DFT results

| formula | system | functional | remark | O effective coordination number | average bond distance of O to its bonded neighbors [angstrom] |
|---|---|---|---|---|---|
| (Si, Sn)-codoped t-ZrO$_{2}$ (P42/nmc) with dopants on 3.12% and 3.12% of cation sites, respectively | cell and ions relaxed to zero stress, single Zr$_{30}$SiSnO$_{64}$ SQS cell | r2SCAN+rVV10 | - | 3.1 | 2.112 |
| (Ga, V)-codoped t-HfO$_{2}$ (P42/nmc) with dopants on 9.38% and 9.38% of cation sites, respectively | cell and ions relaxed to zero stress, single Hf$_{26}$Ga$_{3}$V$_{3}$O$_{64}$ SQS cell | r2SCAN+rVV10 | the tetragonal cell is distorted, and is tetragonal only on average | 2.8 | 2.039 |
| polar orthorhombic (Pca21) HfO$_{2}$ with Al on 6.25% of the cation sites and Nb on 6.25% of the cation sites | ε$_{xx}$ = ε$_{yy}$ = 0% referred to the polar phase's (001) plane, this phase's own lowest-energy orientation, one SQS realization, Hf$_{28}$Al$_{2}$Nb$_{2}$O$_{64}$ | r2SCAN+rVV10 | - | 3.3 | 2.105 |
| wurtzite ZnO with 25% Na and 25% B on the cation sublattice | cell and ions relaxed to zero stress, single Zn$_{24}$Na$_{12}$B$_{12}$O$_{48}$ SQS cell | r2SCAN+rVV10 | - | 1.8 | 1.553 |